Simulation summary

[CCSD(T)//ωB97X-D3(BJ)] the gas-phase dissociative ionization e⁻ + TaF(OH) → TaF + OH⁺ + 2 e⁻ (remark: not checked against measurements; a ground state's spin is unsure; spin-contaminated): reaction threshold energy from thermochemistry at 0 K = 18.32 eV
[rev-vdW-DF2//r2SCAN+rVV10] RuCp2 adsorbed on amorphous SiO2 with 4.1 OH per nm², coverage 0.69 per nm², intact (remark: the same calculation in r2SCAN+rVV10 missed its lab check; one small patch, and a learned potential made the glass; the surface is metastable, as it has a lower form): E_slab+ads − E_slab − E_ads,free = -0.90 eV
[RPBE//rev-vdW-DF2] adsorbed SiOC(CH3)(CHC(CH3)(O)) on Ir(111) (remark: the same calculation in rev-vdW-DF2 missed its lab check): formation energy relative to CH4(g), H2O(g), SiH4(g) and H2(g) = 5.26 eV
[r2SCAN] dititanium nitride [P4_2/mnm, tetragonal], W diffusing by the vacancy mechanism, on Ti's site, paired with a vacancy of Ti: local magnetic moment on W in the most stable configuration = 0.0 μ_B, relaxation volume Ω_rel of the lowest-energy state = -4.1 Å^3, shortest W-N distance in the lowest-energy state = 2.09 angstrom
[HSE06] Mg on W's site in free-standing monolayer 2H-WS2 (remark: may be a broken-symmetry spin state; such sites, shapes and spins missed their lab check): net spin polarization N_↑ − N_↓ in the -2 charge state = 0.0 μ_B
[PBEsol on rescaled r2SCAN geometries] CoSi2 [Fm-3m], free-standing 2.45 nm thick (111) film, 24 atomic layers, both faces Si-terminated and cut 0.77 Å above the next Co layer: DOS at EF = 0.461 states/(eV atom)
[HSE06] gallium(III) nitride, Sb incorporated on the N sublattice (Sb_{N}), net spin 1 μB at charge +1 and 0 μB at charge 0 (remark: such values missed their lab check): emission bandwidth at 0 K for electron capture by a center of charge +1 = 0.39 eV, full width at half maximum of the emission band at 0 K for hole capture at charge 0 = 0.36 eV
[r2SCAN on r2SCAN+rVV10 geometries] sp²-bonded amorphous BN, reaction B-N + NH3 → B-NH2 + H-N of one molecule with one B-N bond, at one 1.5 Å bond picked as typical, with the attacked B bonded to 3 N, and the leaving N to 3 B at angles of 114° and 115° to the bond (remark: barely checked against measurements; the glass is a bond-switching model; other bonds change too; probably about 0.2 eV too low, to judge by coupled cluster on molecules; the highest of 2 saddles; includes the molecule's move from another atom, where it may react more easily): ΔE‡ relative to the molecule's lowest minimum beside the bond = 1.73 eV
[ωB97M-V//ωB97X-D3(BJ)] gaseous RhFCl2, name: dichlorofluororhodium (remark: a ground state's spin is unsure): cation relaxation energy (E_relaxed − E_neutral geometry) = -0.09 eV, ΔE for anion relaxation from the neutral equilibrium structure = -0.33 eV
[r2SCAN + Landauer transport] asymmetric 35.4° grain boundary (1 -4 1)/(-11 -4 5) (Σ27) in bcc Mo (remark: this method missed its lab check; a form of nearly equal energy has another resistance): resistance-area product = 0.945 fΩ m², mean electron reflectivity seen from the (1 -4 1) grain = 53.9 %, mean electron reflectivity seen from the (-11 -4 5) grain = 53.2 %, specific Landauer conductance (per unit area) = 0.5666 ×10¹⁵ S/m²
[r2SCAN+rVV10] clean (111) facet of Cu, reaction C2H5* + H2O → C2H6 + OH* at a full inhibitor layer of iodoethane (bound by EtI → C2H5* + I*; 2.7 per nm²), 1.48 nm² cell (remark: this method missed its lab check on layers' densities and losses): reaction barrier from the adsorbed state = 0.58 eV, transition-state energy relative to the separated reactants = 0.40 eV, energy of the adsorbed products relative to the separated reactants = -1.25 eV, ΔEr for non-interacting reactants going to non-interacting products = -0.87 eV, energy required to desorb the gaseous product = 0.38 eV
[transition-state theory on optB88-vdW//r2SCAN+rVV10] bare Ru(0001), HfCl4 adsorbed on a full inhibitor layer of bis(dimethylamino)dimethylsilane (bound by SiMe2(NMe2)2 → SiC6H17N2* + ½ H2; 1.9 per nm²), less one molecule per cell,, 1.57 nm² cell (remark: not checked against measurements; with estimated vibrations): activation energy for molecular desorption from the Arrhenius equation at 250 °C = 2.65 eV, base-10 logarithm of the rate constant for desorption of the intact molecule in s⁻¹ at 150 °C = -14.0, base-10 logarithm of the rate constant for desorption of the intact molecule in s⁻¹ at 250 °C = -7.9, base-10 logarithm of the rate constant for desorption of the intact molecule in s⁻¹ at 350 °C = -3.8
[ωB97M-V//ωB97X-D3(BJ)] process GaH2(AsH3)(g) + e⁻ → GaH(AsH3)(g) + H⁺(g) + 2e⁻ (remark: not checked against measurements): reaction threshold energy from thermochemistry at 0 K = 15.21 eV
[RPBE-D3//r2SCAN+rVV10] SiH4 adsorbed on 4H-SiC(0001), with one H on each top Si atom, coverage 1.02 per nm², intact (remark: not checked against measurements): E_slab+ads − E_slab − E_ads,free = -0.15 eV
[PBE0-D3(BJ)//ωB97X-D3(BJ)] product complex of the gas-phase reaction CoCp2 + Si(NH2)4 → Co(NHSi(NH2)3)Cp + CpH, doublet; second reactant: a molecular model of an amino group; surface modeled: silicon nitride (remark: not checked against measurements): ΔH_298 with respect to the isolated reactants = 53.1 kJ mol⁻¹
[r2SCAN+rVV10//rev-vdW-DF2] AlBrI adsorbed on Al-terminated γ-TiAl(110) (remark: the same calculation in rev-vdW-DF2 missed its lab check; the slab's lower magnetic state isn't used): formation energy ΔEf with respect to solid aluminum and gaseous HBr, HI and H2 = -3.82 eV
[r2SCAN-D4//ωB97X-D3(BJ)] gas-phase electron-impact dissociative ionization e + RhHCl → RhH⁺ + Cl + 2e (remark: not checked against measurements): reaction threshold energy from thermochemistry at 0 K = 11.99 eV
[r2SCAN] unsaturated bond on a Ga atom bonded to three N atoms, close to the interface of SiO2 on the polar faces of Al0.25Ga0.75N, 0.6 Å into the Al0.25Ga0.75N from interface 1, the metal face, (0001), of Al0.25Ga0.75N against SiO2, total charge +1, reaction: Ga-H + H on an anion → bare Ga + H2 (remark: one path at one site in one model; the reactants have a lower arrangement; not checked against measurements): initial state energy (EIS) with respect to the isolated neutral DB, gaseous H2 and a hole at the Al0.25Ga0.75N valence band edge = -2.67 eV
[binary-encounter-Bethe (BEB) theory on Hartree-Fock orbitals with an ωB97M-V threshold] gaseous BF(NH2), name: amidofluoroboron (remark: not checked against measurements): electron-impact ionisation rate coefficient for Maxwellian electrons at kT = 2 eV = 1.6e-16 m³/s, electron-impact ionisation rate coefficient for Maxwellian electrons at kT = 3 eV = 1e-15 m³/s, electron-impact ionisation rate coefficient for Maxwellian electrons at kT = 5 eV = 6e-15 m³/s, electron-impact ionisation rate coefficient for Maxwellian electrons at kT = 10 eV = 3.1e-14 m³/s
[HSE06] H_i defect in amorphous In-Ga oxide, cation ratio In:Ga = 2:1 (remark: a learned potential made the glass; the activation energy is too high, to judge by measurements): σEm,LR over samples, from the deepest site, q = +1 = 0.12 eV
[HSE06 on r2SCAN+rVV10 geometries] zinc blende AlN with In on 33.3% of the cation sites, stress-free, one quasi-random Al32In16N48 cell (remark: this method missed its lab check): calculated Eg (counting any defect levels) = 3.03 eV
[transition-state theory on CCSD(T)//PBE0-D3(BJ)] gas-phase reaction WOBr4 + H2 → W(O)HBr3 + HBr (remark: not checked against measurements): lg(k′/s⁻¹) at 200 °C and 100 Pa coreactant partial pressure, pseudo-first-order = -8.1, lg(k′/s⁻¹) at 300 °C and 100 Pa coreactant partial pressure, pseudo-first-order = -6.0, lg(k′/s⁻¹) at 400 °C and 100 Pa coreactant partial pressure, pseudo-first-order = -4.5
[RPBE//rev-vdW-DF2] atomic Si adsorbed on Si-terminated HfSi(210) (axes b < c < a) (remark: the same calculation in rev-vdW-DF2 missed its lab check): formation energy referenced to gas-phase SiH4 and H2 = 0.17 eV
[TASK] O vacancy near the nitrided SiO2/4H-SiC interface (polar faces), 0.6 Å into the amorphous SiO2 from interface 2, the C face, (000-1), of 4H-SiC against nitrided SiO2, at a site bonded to 1 C + 1 Si (remark: one site in one model; shallow levels aren't counted): charge state of lowest formation energy for EF from Ev to Ec of 4H-SiC = 0.00 e
[rev-vdW-DF2] interstitial O at the coincidence interface of NiAl(110) with two sheets of graphene, one solute atom per 1.04 nm², matched at 9:20 surface cells, rotated by 30°, graphene strained by 0.8% and -1.2% (remark: the same calculation in r2SCAN missed its lab check; an idealized interface, with no sites tried inside the graphene): free-surface minus interface segregation energy per solute atom (Rice-Wang, negative = embrittling), with the solute on the NiAl fracture surface = -0.05 eV
[HSE06] o-hafnium dioxide [Pca2_1, orthorhombic], oxygen divacancy (V_{O}–V_{O}), in its lowest form at each charge (remark: the supercell may bias an open shell's anisotropy; its two charges lie on unlike sites or axes; not checked against measurements): ε(+1/0) − E_VBM at ΔV/V = -1.5% (hydrostatic) = 3.904 eV, ε(+1/0) − E_VBM at ΔV/V = +1.5% (hydrostatic) = 3.967 eV, (+1/0) charge transition level above the VBM at -2% biaxial strain in the (001) plane = 3.930 eV, (+1/0) charge transition level above the VBM at +2% biaxial strain in the (001) plane = 3.930 eV, ε(+1/0) − E_VBM under [100] uniaxial stress at -1% strain = 3.936 eV, ε(+1/0) − E_VBM under [100] uniaxial stress at +1% strain = 3.933 eV
[RPBE on r2SCAN geometries] tantalum monocarbide [Fm-3m, cubic], Au dissolved, rich limits set by the pure elements or spontaneous vacancies, ignoring other compounds (remark: not checked against measurements): Ta-rich equilibrium activation enthalpy of interstitial diffusion, with its most stable site as the zero of energy = 8.40 eV, C-rich equilibrium activation enthalpy of interstitial diffusion, with its most stable site as the zero of energy = 8.02 eV
[harmonic transition-state theory on r2SCAN+rVV10//rev-vdW-DF2] bond scission of adsorbed CH2OH that gives CH2* and OH* on the Si-terminated (110) surface of Mo3Si (remark: the same calculation in rev-vdW-DF2 missed its lab check on barriers): log10 kf(200 °C) in s⁻¹ = 7.6, log10 kf(300 °C) in s⁻¹ = 8.6, log10 kf(400 °C) in s⁻¹ = 9.2, base-10 logarithm of the per-site reverse rate constant in s⁻¹ at 300 °C and unit coverages = 0.4
[HSE06-D3(BJ)//r2SCAN+rVV10] NH2/NH-terminated amorphous Si3N4 (4.3 NH2/nm², 4.3 NH/nm²), reaction [C5H7O2]* + WF6 → F* + [C5H7O2]WF5 at a full inhibitor layer of acetylacetone (enol) (bound by Hacac + NH2* → C5H7O2* + NH3; 3.4 per nm²), 1.16 nm² cell (remark: not checked against measurements; its edge-sharing tetrahedra may be unusually reactive; one patch of a glass that a learned potential made; the slab has a lower form): energy of the adsorbed products relative to the separated reactants = -0.63 eV, ΔEr for non-interacting reactants going to non-interacting products = -0.12 eV
[HSE06] rutile (titania), H–H complex (H_{i}–H_{i}), charge 0, spin 1, about C1 symmetry, nucleus: O with 3 Ti at 1.87 to 2.02 Å, 2.02 Å from the atom with the most spin, mean of 2 alike: ¹⁷O Fermi contact term = 3.02 MHz, ¹⁷O anisotropic HFCC A_aniso (A∥ = A_iso + 2A_aniso) = -1.44 MHz, spin density integrated over the atom's Voronoi cell = 0.015 electrons, site-projected net spin of s character (PAW sphere) = -0.001 electrons, atomic p spin population ρp (PAW sphere) = -0.007 electrons
[PBEsol] TiO2 in the rutile structure with Al on 2 of the Ti sites and 1 O site left vacant in 16 formula units, lowest arrangement found, (101) film clamped to the lattice of RuO2, space group P1, the ideal rutile cell's axes, single domain at 0 K and fixed strain (remark: the same calculation in r2SCAN+rVV10 missed its lab check; the rutile cell can't hold a distortion that may lower it; for one orientation of the dopants; seems to include a switch that may be irreversible; the cell is polar, so this may be a frozen ferroelectric's response; undoped rutile TiO2 comes out much too soft): secant permittivity along the film normal between ±1 MV/cm = 223, electric-field-induced polarisation at 1 MV/cm along the stiffer of the two film-normal directions = 14.58 μC cm⁻², electrostatic energy density stored at 1 MV/cm in the dielectrically stiffer direction along the film normal = 5.47 J/cm³
[optB88-vdW//r2SCAN+rVV10] Cu2O(100) with 5.6 bridging OH per nm² (a model of copper's native oxide), HfCl4 adsorbed on a full inhibitor layer of acetylacetone (enol) (bound by Hacac + OH* → C5H7O2* + H2O; 2.8 per nm²), 1.43 nm² cell (remark: not checked against measurements): molecular adsorption energy, E(surface + molecule) − E(surface) − E(molecule) = -0.45 eV